Calculations on Cs2MnH3F3 (Fmm2) with GGA-PBEsol yield a total magnetic moment per atom of 0.33 Bohr magnetons per atom.
Calculations on AsMnO₄ (No. 63) with LDA yield a total magnetic moment per atom of 0.67 Bohr magnetons per atom.